First-principles data

| Compound | Symmetry | Functional | Result |
|---|---|---|---|
| O₆SrTcTe | P312 | DFT-r2SCAN | distance to the next valence band of its spin 0.06 eV |
| CsF₆NiRh | P312 | r2SCAN+U | distance to the next valence band of its spin 0.00 eV; distance to the valence top of the other spin 0.01 eV |
| Mn₂O₈Sr₃ | R3̄m | r2SCAN+U | distance to the next valence band of its spin 0.01 eV |
| Ba₃MnO₉Pu₂ | P3̄m1 | r2SCAN+U | distance to the next valence band of its spin 0.00 eV |
| BiCuF₅ | C2/c | DFT-r2SCAN | distance to the next valence band of its spin 0.00 eV |
| Ba₅F₁₉Fe₃ | I4/m | r2SCAN+U | distance to the next valence band of its spin 0.00 eV |
| Cl₂I₄MoTl₂ | P1̄ | r2SCAN+U+rVV10 | distance to the next valence band of its spin 0.00 eV |
| Bi₃K₃S₈U | R3̄m | r2SCAN+rVV10 | distance to the next valence band of its spin 0.01 eV |
| FeBr2 | Ibam | r2SCAN+U+rVV10 | distance to the next valence band of its spin 0.30 eV |
| F₆NiPb | R3̄ | r2SCAN+U | distance to the next valence band of its spin 0.00 eV |
| LaCmO2Br2 | P4mm | r2SCAN+rVV10 | distance to the next valence band of its spin 0.00 eV |
| NiO₈Te₃Zn | C2 | r2SCAN+U | distance to the next valence band of its spin 0.03 eV |
| AlMn₂O₄ | Pnma | r2SCAN+U | distance to the next valence band of its spin 0.00 eV |
| CsO₆OsW | Imma | DFT-r2SCAN | distance to the next valence band of its spin 0.05 eV |
| CsMnN₃O₆ | R3 | r2SCAN+U | distance to the next valence band of its spin 0.00 eV |
| PaS₃Sr | Pnma | DFT-r2SCAN | distance to the next valence band of its spin 0.00 eV |
| Ba₃O₅TeYb₂ | P4/mmm | DFT-r2SCAN | distance to the next valence band of its spin 0.03 eV |
| lithium cobalt arsenate | P2₁/m | r2SCAN+U | distance to the next valence band of its spin 0.19 eV |
| AcCrPoO6 | P-31c | DFT-r2SCAN | distance to the next valence band of its spin 0.00 eV |
| NpP₂S₆ | P4₂/m | r2SCAN+rVV10 | distance to the next valence band of its spin 0.08 eV |
| Cu2NiSiO5 | C2/m | r2SCAN+U | distance to the next valence band of its spin 0.00 eV |
| F₈Mn₂Sn | C2/m | r2SCAN+U | distance to the next valence band of its spin 0.10 eV |
| O₆RhSr₃Yb | R3̄c | DFT-r2SCAN | distance to the next valence band of its spin 0.00 eV |
| FeMo₆Se₈ | P1 | DFT-r2SCAN | distance to the next valence band of its spin 0.07 eV |
| NiO₆OsRa | P312 | r2SCAN+U | distance to the next valence band of its spin 0.01 eV |
| Ba₃NpO₉U₂ | C2/m | r2SCAN+U | distance to the next valence band of its spin 0.17 eV |
| La2PaPuN6 | P21/c | DFT-r2SCAN | distance to the next valence band of its spin 0.00 eV |
| Li4MnNb2WO12 | P1 | r2SCAN+U | distance to the next valence band of its spin 0.01 eV |
| Fe₅O₂₄P₆Sb | P1 | r2SCAN+U | distance to the next valence band of its spin 0.47 eV; distance to the valence top of the other spin 1.18 eV |
| MnO₆SbZn₂ | P1 | r2SCAN+U | distance to the next valence band of its spin 0.35 eV |
| Cs2CoF4 | I4/mmm | r2SCAN+U | distance to the next valence band of its spin 0.09 eV |
| AlB₂FeO₆ | R3̄ | r2SCAN+U | distance to the next valence band of its spin 0.01 eV |